- ordered Hg0.5Zn0.5S (space group Cm, No. 8): PBEsol+D3(BJ) CBM effective mass 0.09 m_0
- Ba2InNbO6 (space group P4/mmm, No. 123), (001)-plane biaxial strain: +1%: revPBE (remark: doubtful) CBM effective mass 0.47 m_0
- Na2TaNbO6 (space group Fm-3m): GGA-PBEsol (remark: doubtful) CBM effective mass 0.39 m_0
- B2Al3P2As3 (space group Imm2, No. 44): GGA-PBEsol CBM effective mass 0.34 m_0
- Li2TaNbO6 (space group R3, No. 146): GGA-PBE (remark: doubtful) CBM effective mass 1.50 m_0
- Cs2SiF6 (space group Fm-3m): GGA-PBEsol CBM effective mass 0.50 m_0
- Ge2ZnO3 (space group C2/m): r²SCAN (remark: doubtful) CBM effective mass 0.66 m_0
- rutile SnO2 (space group P42/mnm), -0.75% biaxial strain in the (110) plane: DFT-LDA CBM effective mass 0.19 m_0; vs experiment: unstrained SnO2 (P42/mnm): electron mass 0.3 m_e (density-of-states)